DFT results

r2SCAN predicts that Al1 C1 Nb1 Ti2 (space group P4/mmm) (remark: metallic, and in good metals electrons carry most of the heat) has a bulk-to-shear modulus ratio of 2.29, a longitudinal sound velocity v_L of 7.39 km s⁻¹, a v_t of 3.88 km s⁻¹, a mean sound velocity v_m of 4.34 km s⁻¹, a Debye characteristic temperature of 526 K and a minimum lattice thermal conductivity κ_min of 1.4 W m⁻¹ K⁻¹. r2SCAN+U gives hexagonal FeInO3 a bulk-to-shear modulus ratio of 2.52, a longitudinal sound velocity v_L of 6.84 km s⁻¹, a v_t of 3.49 km s⁻¹, a mean sound velocity v_m of 3.91 km s⁻¹, a Debye characteristic temperature of 510 K and a minimum lattice thermal conductivity κ_min of 1.5 W m⁻¹ K⁻¹. r2SCAN predicts that Cu1 Hf3 Rh4 (space group Pmmm) (remark: metallic, and in good metals electrons carry most of the heat) has a bulk-to-shear modulus ratio of 2.64, a longitudinal sound velocity v_L of 4.78 km s⁻¹, a v_t of 2.40 km s⁻¹, a mean sound velocity v_m of 2.69 km s⁻¹, a Debye characteristic temperature of 318 K and a minimum lattice thermal conductivity κ_min of 0.84 W m⁻¹ K⁻¹. r2SCAN+U predicts that BaNiCo3O8 (space group R-3m) has a bulk-to-shear modulus ratio of 1.72, a longitudinal sound velocity v_L of 5.28 km s⁻¹, a v_t of 3.02 km s⁻¹, a mean sound velocity v_m of 3.36 km s⁻¹, a Debye characteristic temperature of 419 K and a minimum lattice thermal conductivity κ_min of 1.1 W m⁻¹ K⁻¹. r2SCAN predicts that Co1 Ga2 Ni1 (space group P4/mmm) (remark: metallic, and in good metals electrons carry most of the heat) has a bulk-to-shear modulus ratio of 2.28, a longitudinal sound velocity v_L of 5.56 km s⁻¹, a v_t of 2.92 km s⁻¹, a mean sound velocity v_m of 3.27 km s⁻¹, a Debye characteristic temperature of 427 K and a minimum lattice thermal conductivity κ_min of 1.2 W m⁻¹ K⁻¹. r2SCAN gives Au3 Ba3 Zn1 (space group C2/m) (remark: metallic, and in good metals electrons carry most of the heat) a bulk-to-shear modulus ratio of 2.77, a longitudinal sound velocity v_L of 2.51 km s⁻¹, a v_t of 1.24 km s⁻¹, a mean sound velocity v_m of 1.39 km s⁻¹, a Debye characteristic temperature of 131 K and a minimum lattice thermal conductivity κ_min of 0.28 W m⁻¹ K⁻¹. r2SCAN gives B3 Mn1 Ti1 (space group Cmcm) (remark: metallic, and in good metals electrons carry most of the heat) a bulk-to-shear modulus ratio of 1.04, a longitudinal sound velocity v_L of 10.2 km s⁻¹, a v_t of 6.62 km s⁻¹, a mean sound velocity v_m of 7.26 km s⁻¹, a Debye characteristic temperature of 1059 K and a minimum lattice thermal conductivity κ_min of 3.1 W m⁻¹ K⁻¹. r2SCAN predicts that Ag3 Sn1 (space group Cmcm) (remark: metallic, and in good metals electrons carry most of the heat) has a bulk-to-shear modulus ratio of 3.34, a longitudinal sound velocity v_L of 3.58 km s⁻¹, a v_t of 1.65 km s⁻¹, a mean sound velocity v_m of 1.86 km s⁻¹, a Debye characteristic temperature of 208 K and a minimum lattice thermal conductivity κ_min of 0.54 W m⁻¹ K⁻¹. r2SCAN+rVV10 gives Cl6 O1 Sr4 (space group P63mc) a bulk-to-shear modulus ratio of 2.46, a longitudinal sound velocity v_L of 4.29 km s⁻¹, a v_t of 2.20 km s⁻¹, a mean sound velocity v_m of 2.47 km s⁻¹, a Debye characteristic temperature of 251 K and a minimum lattice thermal conductivity κ_min of 0.56 W m⁻¹ K⁻¹. r2SCAN predicts that WMoB2 (space group I-4m2) (remark: metallic, and in good metals electrons carry most of the heat) has a bulk-to-shear modulus ratio of 1.57, a longitudinal sound velocity v_L of 7.23 km s⁻¹, a v_t of 4.24 km s⁻¹, a mean sound velocity v_m of 4.70 km s⁻¹, a Debye characteristic temperature of 643 K and a minimum lattice thermal conductivity κ_min of 1.8 W m⁻¹ K⁻¹. r2SCAN gives Al2 Co1 Cr1 Ir2 V2 (space group P-4m2) (remark: metallic, and in good metals electrons carry most of the heat) a bulk-to-shear modulus ratio of 1.79, a longitudinal sound velocity v_L of 5.95 km s⁻¹, a v_t of 3.37 km s⁻¹, a mean sound velocity v_m of 3.75 km s⁻¹, a Debye characteristic temperature of 473 K and a minimum lattice thermal conductivity κ_min of 1.3 W m⁻¹ K⁻¹. r2SCAN+rVV10 predicts that Ba2 In1 Pr1 Se5 (space group Cmc21) has a bulk-to-shear modulus ratio of 1.82, a longitudinal sound velocity v_L of 3.49 km s⁻¹, a v_t of 1.96 km s⁻¹, a mean sound velocity v_m of 2.18 km s⁻¹, a Debye characteristic temperature of 208 K and a minimum lattice thermal conductivity κ_min of 0.42 W m⁻¹ K⁻¹. r2SCAN+rVV10 gives H1 O4 P1 Sn1 (space group P21/c) a bulk-to-shear modulus ratio of 1.89, a longitudinal sound velocity v_L of 3.72 km s⁻¹, a v_t of 2.07 km s⁻¹, a mean sound velocity v_m of 2.31 km s⁻¹, a Debye characteristic temperature of 296 K and a minimum lattice thermal conductivity κ_min of 0.81 W m⁻¹ K⁻¹. r2SCAN gives Al9 Fe3 Si1 (space group P63/mmc) (remark: metallic, and in good metals electrons carry most of the heat) a bulk-to-shear modulus ratio of 1.38, a longitudinal sound velocity v_L of 7.67 km s⁻¹, a v_t of 4.65 km s⁻¹, a mean sound velocity v_m of 5.14 km s⁻¹, a Debye characteristic temperature of 639 K and a minimum lattice thermal conductivity κ_min of 1.6 W m⁻¹ K⁻¹. r2SCAN predicts that Ge1 Mn1 Sr1 (space group P4/nmm) has a bulk-to-shear modulus ratio of 1.31, a longitudinal sound velocity v_L of 4.37 km s⁻¹, a v_t of 2.69 km s⁻¹, a mean sound velocity v_m of 2.97 km s⁻¹, a Debye characteristic temperature of 306 K and a minimum lattice thermal conductivity κ_min of 0.65 W m⁻¹ K⁻¹. r2SCAN gives Mg4Rh2SnSi (space group P-6m2) (remark: metallic, and in good metals electrons carry most of the heat) a bulk-to-shear modulus ratio of 1.89, a longitudinal sound velocity v_L of 5.59 km s⁻¹, a v_t of 3.11 km s⁻¹, a mean sound velocity v_m of 3.47 km s⁻¹, a Debye characteristic temperature of 393 K and a minimum lattice thermal conductivity κ_min of 0.96 W m⁻¹ K⁻¹.